Within r²SCAN-D4//ωB97X-D3(BJ), the removal of SH from gaseous B(SH)2 to leave B(SH) (remark: not checked against measurements) is found to have a bond cleavage energy at 0 K of 3.84 eV. the gas-phase dissociation AlCl2(OiPr) → AlCl(OiPr) + Cl was studied in PBE0-D3(BJ)//ωB97X-D3(BJ) (remark: not checked against measurements), where its bond cleavage energy at 0 K equals 4.90 eV.